Computed values

Formula; Space group; Method; C_abs/V of a small sphere in water (400–700 nm) [μm²/μm³]; C_abs/V of a small sphere in water (700–1350 nm) [μm²/μm³]
LaGeSb; Cmcm; r²SCAN+rVV10; 15; 5.6
Ba₂PtGaN; P2₁/m; r²SCAN+rVV10; 11; 9.6
ZnInBi; F4̄3m; r²SCAN+rVV10; 13; 2.0
NbIrB₃; Cmcm; r²SCAN; 12; 4.5
Y₂PdAg; P2₁/m; r²SCAN; 29; 6.6
Y₄Te₃S; Cmmm; r²SCAN+rVV10; 25; 9.6
MgFeRhPd; F4̄3m; r²SCAN; 13; 5.4
Ca6PdIn5; Immm; r²SCAN; 29; 6.1